Simulation summary

We ran r2SCAN+rVV10 on tetragonal (P42/nmc) ZrO2 doped with 6.25 at.% Ge (cation basis) (in-plane cell vectors of the polar phase's (111) plane scaled by +1% biaxial strain, own orientation of lowest energy, one special quasi-random Zr30Ge2O64 cell) and found that its effective coordination of Ge atoms is 4.0, its d_mean(Ge), bond length is 1.799 Å, its effective coordination of Zr atoms is 6.4, its d_mean(Zr), bond length is 2.142 Å, its effective coordination of O atoms is 3.0 and its d_mean(O), bond length is 2.100 Å.

We ran r2SCAN+rVV10 on polar o-Hf0.5Zr0.5O2 with 6.25% of the cations replaced by Ge ((001)-oriented film at -2% biaxial strain, single Hf15Zr15Ge2O64 special quasirandom structure) and found that its effective coordination of Ge atoms is 5.7, its d_mean(Ge), bond length is 1.921 Å, its effective coordination of Hf atoms is 6.7, its d_mean(Hf), bond length is 2.111 Å, its effective coordination of Zr atoms is 6.7 and its d_mean(Zr), bond length is 2.127 Å.